NbNiCuAl in F$\bar{4}$3m, cubic, (110) surface plane, 6.3 Å thick layer
functional: HSE06
D(E) averaged from about 0.2 eV below to about 0.2 eV above E$_F$: 0.404 states/eV per atom

CaZrIr2Al in I-4m2, (100) surface, 8.4 Å film
functional: vdW-DF3-opt1
D(E) averaged from about 0.2 eV below to about 0.2 eV above E$_F$: 0.551 states/eV per atom

Ta2MoPd in P4/mmm, (110) surface, 6.9 Å film
functional: HSE06
remark: doubtful
D(E) averaged from about 0.2 eV below to about 0.2 eV above E$_F$: 0.505 states/eV per atom

SrRhCoAs$_2$ in I$\bar{4}$m2, tetragonal, (100) surface plane, 3.9 Å thick layer
functional: TM
D(E) averaged from about 0.2 eV below to about 0.2 eV above E$_F$: 0.853 states/eV per atom
DOS spin polarization near E$_F$: -38.30 %
maximum site-projected spin moment: 0.917 Bohr magnetons

Ca$_4$IrPt in C2/c, monoclinic, (001) surface plane, 7.8 Å thick layer
functional: LDA
D(E) averaged from about 0.2 eV below to about 0.2 eV above E$_F$: 0.547 states/eV per atom

Fe$_2$TlSe$_2$ in I4/mmm, tetragonal, (100) surface plane, 7.2 Å thick layer
functional: PBEsol
D(E) averaged from about 0.2 eV below to about 0.2 eV above E$_F$: 0.683 states/eV per atom
DOS spin polarization near E$_F$: -43.19 %
maximum site-projected spin moment: 2.577 Bohr magnetons

BaPdIn in P$\bar{6}$2m, hexagonal, (10$\bar{1}$0) surface plane, 13.4 Å thick layer
functional: HISS
remark: doubtful
D(E) averaged from about 0.2 eV below to about 0.2 eV above E$_F$: 0.441 states/eV per atom

Ta2C in P-31m, (11-20) surface, 10.7 Å film
functional: r2SCAN
D(E) averaged from about 0.2 eV below to about 0.2 eV above E$_F$: 0.661 states/eV per atom